Simulation summary

Compound & Case & Theory & Shortest Sn-Cu bond length between adsorbate and surface [Å] \\
\hline
SnBr$_4$ adsorbate on the clean (111) surface of copper & coverage 1.14 per nm², reacted: split into SnBr2 (on Cu) and 2 × Br (on Cu), 2 Br-Sn bonds opened & rev-vdW-DF2 & 2.65 \\